Simulation summary

DFT-LDA gives an antiparallel bilayer of MoSe2 on WSe2 midway between AbA BaB and AbA CbC stacking (stacking sequence read from the bottom, uppercase = anion, commensurately strained, vertical applied field E = D/ε_0, up is positive, frozen geometry) (remark: not checked against measurements) an energy relative to AbA BaB stacking at 2 V/nm of 32.74 meV per unit cell.